We ran r2SCAN ΔSCF on r2SCAN+rVV10 geometries on a C atom (in C5H7O2; bonded to O and 2 C; one of 2 alike) of reacted acetylacetone (enol) (split into C5H7O2 (on Y) and H (on O)) on hydroxylated bixbyite Y2O3(111), with 3.1 bridging OH per nm² (coverage 0.52 per nm²) (remark: not checked against measurements; other products may be lower) and found that its initial-state part of the C 1s shift (relative to C bonded to O and 2 C in gaseous Hacac, C-O 1.25 Å, C-C 1.43 to 1.50 Å) is -0.30 eV.
When a C atom (bonded to 2 H, N and C) of intact adsorbed AlH3(NEtMe2) on bare Cu(111) slab (coverage 1.14 × 10¹⁴ cm⁻²) is calculated with r2SCAN ΔSCF on r2SCAN+rVV10 geometries (remark: not checked against measurements; at best metastable, as a reacted form is lower), the initial-state part of the C 1s shift (relative to C bonded to 2 H, N and C in gaseous AlH3(NEtMe2), after adding the adsorbate-free surface's work function) is 1.08 eV.
When a C atom (bonded to H, 2 C and Ru; one of 6 alike) of intact adsorbed Ru(EtCp)2 on bare cubic TaN(100), distorted (coverage 0.65 per nm²) is calculated with r2SCAN ΔSCF on r2SCAN+rVV10 geometries (remark: not checked against measurements; the thin slab distorts; the surface is metastable, as it has a lower form; a lower magnetic state wasn't used; partly dissociated, with a bond stretched by over 18%; the slab is probably too thin, so it may be 0.4 eV off; a bond of the surface opens), the initial-state part of the C 1s shift (relative to C bonded to H, 2 C and Ru in gaseous Ru(EtCp)2, a mean over 6 such atoms, after adding the adsorbate-free surface's work function) is 0.05 eV.
When a C atom (bonded to 3 F and C; one of 2 alike) of intact adsorbed hexafluoroacetylacetone (enol) on clean α-Al2O3(0001) slab (coverage 0.73 × 10¹⁴ cm⁻²) is calculated with r2SCAN ΔSCF on r2SCAN+rVV10 geometries (remark: not checked against measurements; at best metastable, as a reacted form is lower; a bond of the surface opens), the initial-state part of the C 1s shift (relative to C bonded to 3 F and C in gaseous Hhfac, a mean over 2 such atoms) is 0.29 eV.
We ran r2SCAN ΔSCF on r2SCAN+rVV10 geometries on a C atom (bonded to 2 H, and to Cl and Si of the surface) of intact adsorbed CH2 on Si(100)-(2×1):Cl with Cl–Si–Si–Cl dimers (coverage 0.85 × 10¹⁴ cm⁻²) (remark: not checked against measurements; at best metastable, as a reacted form is lower) and found that its C 1s initial-state shift vs. C bound to 4 H in CH4(g) is 3.48 eV.
We ran r2SCAN ΔSCF on r2SCAN+rVV10 geometries on a C atom (bonded to H and 2 C) of intact adsorbed pyrrole on clean Ge(100)-p(2×2) surface with asymmetric dimers (coverage 0.78 × 10¹⁴ cm⁻²) (remark: not checked against measurements) and found that its initial-state part of the C 1s shift (relative to C bonded to H and 2 C in gaseous pyrrole) is 1.80 eV.